{"formula": "monoclinic Ba1 Mg3 N4 Ti1", "sg": "Cm", "case": "Li atom occupying a Mg lattice site (LiMg), Wyckoff 2a (0.18, 0, 0.56), at the chemical potential limit that most favors the defect", "xc": "r2SCAN with HSE06 band edges", "defect formation energy ΔH_D,q (q = 0, E_F = E_V) [eV]": 1.69, "defect formation energy ΔH_D,q (q = -1, E_F = E_V) [eV]": 2.42}
{"formula": "orthorhombic Ga3 Zr2", "sg": "Fdd2", "case": "dilute Si impurity", "xc": "r²SCAN", "remark": "it replaces Ga", "enthalpy of dissolution per solute atom at saturation [eV]": 0.34, "change in volume on solute incorporation [Å³ per solute atom]": -2.8}
{"formula": "orthorhombic ordered InAs0.75P0.25", "sg": "Pmm2", "xc": "r2SCAN+rVV10", "nearest-neighbour In–P distance [Å]": 2.56, "nearest-neighbour In–As distance [Å]": 2.62}
{"formula": "tetragonal Al3 Cu1 P2 Se2", "sg": "P-4m2", "case": "H interstitial (H_i), growth conditions giving the lowest defect formation energy", "xc": "r2SCAN with HSE06 band edges", "defect formation energy ΔH_D,q (q = +1, E_F = E_V) [eV]": 1.07, "defect formation energy ΔH_D,q (q = -1, E_F = E_V) [eV]": 2.65}
{"formula": "stannite copper cadmium germanium sulfide", "case": "(103) face, top layer Cu, then S and, on the other side, top layer S, then Ge", "xc": "r²SCAN", "mean surface excess energy per unit area [J m⁻²]": 0.55, "mean tensile surface stress τ (in-plane average) [N/m]": 0.1}
{"formula": "trigonal ordered MgSe0.5S0.5", "sg": "P3m1", "case": "missing Mg atom (VMg), at (0, 0, 0), Wyckoff 1a", "xc": "r2SCAN with HSE06 band edges", "ZPL position for electron capture by a center of charge -1 [eV]": 1.71, "Franck-Condon shift d_FC for capture of an electron by a center of charge -1 [eV]": 0.55, "average phonon energy ⟨ħω⟩ for electron trapping at a defect of charge -1 [meV]": 35, "lower-bound Huang-Rhys factor for capture of an electron by the defect with charge -1": 16.0, "classical energy barrier to non-radiative electron capture by the defect in charge state -1 [eV]": 0.61, "emission maximum assuming radiative electron capture by a center of charge -1 [eV]": 1.16}
{"formula": "rhombohedral Al4 Au1 Ge2 Sr1", "sg": "R-3m", "case": "(10-11) face, top layer a half-occupied layer of Sr, then Al", "xc": "r²SCAN", "tensile surface stress τ averaged over in-plane directions [N/m]": 0.6}
{"formula": "cubic gallium phosphide", "case": "Cd atom occupying a Ga lattice site neighboring a missing Ga atom (CdGa–VGa)", "xc": "HSE", "remark": "Cd_Ga–v_Ga(0) can rearrange into a lower defect; the host may rearrange around Cd_Ga–v_Ga(0); Cd_Ga–v_Ga can rearrange into a lower defect; shallow levels aren't counted", "maximum stable charge [e]": 0}